Calculated properties

According to r2SCAN, Pd substituting for Pt (site 1 of 2) in NbPt3 (I4/mmm) (6.67% Pd) has a DOS within ~0.4 eV of E_F of 0.498 states/eV per atom.
At the r2SCAN level, CoIrSb2O8 (P-1) shows a DOS within ~0.4 eV of E_F of 0.429 states/eV per atom.
According to optB86b-vdW, MoBr₂Cl₂ (C2/m) has a DOS within ~0.4 eV of E_F of 0.503 states/eV per atom, a spin polarization near E_F of 29.47 % and a max. atomic spin moment m_s of 0.605 Bohr magnetons.
According to vdW-DF3-opt1, Sc₂NiAl₈ (P4/mmm) has a DOS within ~0.4 eV of E_F of 0.327 states/eV per atom.
At the BEEF-vdW level, L12 VNi₃ shows a DOS within ~0.4 eV of E_F of 1.154 states/eV per atom, a spin polarization near E_F of 59.87 % and a max. atomic spin moment m_s of 0.944 Bohr magnetons.
According to AM05, Al substituting for Co in Heusler MnCo2Si (Fm-3m) (1 in 16) has a DOS within ~0.4 eV of E_F of 0.423 states/eV per atom, a spin polarization near E_F of 33.45 %, a M_tot per cell of 39.99 Bohr magnetons and a max. atomic spin moment m_s of 2.994 Bohr magnetons.
According to r²SCAN+SOC, a neutral indium monovacancy in Zr₂Pd₂Ag₂InAl (P-4m2) (32-atom host supercell) has a DOS within ~0.4 eV of E_F of 0.470 states/eV per atom.
According to BEEF-vdW, a neutral vanadium monovacancy in Hf₃VC₄ (Pm-3m) (32-atom host supercell) has a DOS within ~0.4 eV of E_F of 0.278 states/eV per atom.